Simulation summary

compound; space group; method; r2SCAN resistivity of a square wire of width 8 nm at room temperature [μΩ-cm]
VW; P4/nmm, #129; DFT-r2SCAN; 18.2
rock-salt ScAs; Fm-3m; DFT-r2SCAN; 68.5
CaNi2Si2; I4/mmm, #139; DFT-r2SCAN; 22.0
PdPtCuBe; P4/nmm, #129; DFT-r2SCAN; 19.6